Simulation summary

With r²SCAN+SOC, we obtain for a cubic Zr₂C(001) slab [Fd3̄m] (4.7 Å slab) a surface energy of 1.77 J/m2.

With r²SCAN, we obtain for a wolframite-type FeMoO₄(001) slab (9.8 Å slab) a surface energy of 0.93 J/m2.

Calculations on Ta4GaAlC2 [P-6m2] with r²SCAN+D3(BJ)-ATM yield a volume of 14.1 Å³/atom.

Calculations on a (110)-oriented film of PdNi₄ (thickness ≈ 8 Å, indexed as {210} in the underlying cubic cell, Fe substituted for the outermost Ni) with r²SCAN yield a work function of 3.91 eV.

With PBEsol, we obtain for tetragonal Ba₃LaMg₁₀Si₆ [I4mm] a formation energy of -0.31 eV/atom.

With PET-MAD-S 1.6 (machine-learned potential), we obtain for the (110) surface of SrRhAuGa2 [P4/nmm] (6.5 Å film) a surface energy of 1.08 J/m2.

Calculations on a tetragonal TaPt₈(110) slab [I4/mmm] (5.9 Å slab) with r²SCAN yield a density of states within about 0.2 eV of the Fermi level of 0.875 states/eV per atom.

With PET-OMAD-S (machine-learned potential), we obtain for an orthorhombic Pt₅Ag(010) slab [Cmmm] (11.8 Å slab) a surface energy of 2.12 J/m2.

With HSE06, we obtain for a tetragonal Pt₅PdCu₄(101) slab [P4/mmm] (10.8 Å slab) (remark: doubtful) a density of states within about 0.2 eV of the Fermi level of 0.582 states/eV per atom.

Calculations on a tetragonal AgAl(100) slab [P4/mmm] (12.8 Å slab) with vdW-DF yield a density of states within about 0.2 eV of the Fermi level of 0.327 states/eV per atom.

Calculations on the (110) surface of Pb7S5Se2 [P-1] (8.2 Å film) with HISS yield an ionization potential of 5.30 eV.

Calculations on trigonal Au₂Cu₄Sn₃Bi₃ [P3m1] with r²SCAN yield a lattice constant a of 4.344 Å and a lattice constant c of 15.75 Å.

With r²SCAN+D3(BJ)-ATM, we obtain for a neutral Cu vacancy defect (Vac_{Cu}) (6-fold site) in rhombohedral Ag₇Cu₃ [R3̄m] (periodic cell with 40 atoms) a density of states within about 0.4 eV of the Fermi level of 0.267 states/eV per atom.

With PET-OMat-S (machine-learned potential), we obtain for a rhombohedral BaTiH₄(112̄0) slab [R3̄m] (3.4 Å slab) a surface energy of 0.17 J/m2.

Calculations on rhombohedral YMn₃Al₃GaO₁₂ [R3̄] with PBEsol (remark: not the ground state) yield a Poisson's ratio (Hill average) of 0.261, a longitudinal speed of sound in a polycrystal of 8.576 km/s, a transverse speed of sound in a polycrystal of 4.876 km/s and an elastic Debye temperature of 765.8 K.

With r²SCAN+rVV10, we obtain for Sn-site W (W_{Sn}) (10-fold site) in hexagonal Pt₂Sn₃ [P6₃/mmc] (x_W = 16.7%) a density of states within about 0.4 eV of the Fermi level of 0.459 states/eV per atom.

Calculations on monoclinic Y₂Sc₃GaN₆ [C2/m] with N12 yield a formation energy of -1.30 eV/atom.

With PET-OMat-S (machine-learned potential), we obtain for tetragonal SrCaMo₂O₈ [I4̄] a transverse speed of sound in a polycrystal of 2.659 km/s and an elastic Debye temperature of 364.4 K.

Calculations on Fe-site Mn (Mn_{Fe}) in hexagonal BaFe₂Al₉ [P6/mmm] (1 out of 4) with LDA (remark: doubtful) yield a substitution energy of 0.91 eV.

Calculations on orthorhombic AgHg₂InSe₂S₂ [Fmm2] with SCAN0 yield a calculated band gap of 1.30 eV.

With HSE06, we obtain for a neutral Cu vacancy defect (Vac_{Cu}) in rhombohedral CsK₂Cu₃Sb₂ [R3̄m] (periodic cell with 32 atoms) a calculated widest gap near the Fermi level of 0.984 eV and a calculated gap between filled and empty levels of 0.000 eV.

Calculations on a neutral S vacancy (6-fold site) in LaScNiS3 [P21/m] (24-atom cell) with mBEEF (remark: doubtful) yield a net spin moment of the cell of 0.148 μB and a largest spin moment on one atom of 0.055 μB.

Calculations on monoclinic Ca₂Zn₃In [Cm] with r²SCAN yield a lattice constant a of 10.70 Å, a lattice constant b of 4.577 Å, a lattice constant c of 7.408 Å, a density of 4.859 g/cm³, a mean distance to the nearest neighbour of 2.806 Å and a β of the conventional cell of 132.5 °.

Calculations on a hexagonal Hf₂Mn₃Ge(101̄0) slab [P6₃/mmc] (4.3 Å slab) with PBEsol+SOC (remark: doubtful) yield a magnetic moment of 0.00 μB/atom.

With LDA, we obtain for a free-standing 2D crystal of Fe₂NiTe₂ a work function of 4.28 eV.

With r²SCAN+D3(BJ)-ATM+SOC, we obtain for neutral Nb on the Ru site (Nb_{Ru}) (8-fold site) in tetragonal Nb₂Ru₃Al [P4/mmm] (vs. pure elements, 24 atoms/cell) (remark: doubtful: it includes the strain energy of another functional's geometry) a formation energy of -0.31 eV.

With SOGGA, we obtain for Au-site Li (Li_{Au}) in tetragonal Nb₃Au₂ [I4/mmm] (1 out of 10) (remark: doubtful: it includes the strain energy of another functional's geometry) a substitution energy of 0.63 eV.

With r²SCAN, we obtain for Pd20Te7 [R-3] a lattice constant a of 11.93 Å and a lattice constant c of 11.31 Å. In the lab, it shows a = 11.45, c = 11.4 Å (keithconnite, trigonal).

Calculations on tetragonal In₄AsPSb₂ [I4̄] with PET-OMAD-S (machine-learned potential) yield a longitudinal speed of sound in a polycrystal of 3.756 km/s, a transverse speed of sound in a polycrystal of 2.018 km/s and an elastic Debye temperature of 215.0 K.

With r²SCAN+rVV10, we obtain for a neutral H interstitial in AlBr4 [P-1] (30-atom cell) a net spin moment of the cell of 1 μB and a largest spin moment on one atom of 0.805 μB.

Calculations on the (010) surface of Ni3Cu7 [C2/m] (5.3 Å film) with MACE-MPA-0 (machine-learned potential) yield a surface energy of 1.62 J/m2.

Calculations on monoclinic Sr₃PdCu [P2₁/m] with HSE06 yield a density of states within about 0.2 eV of the Fermi level of 0.441 states/eV per atom.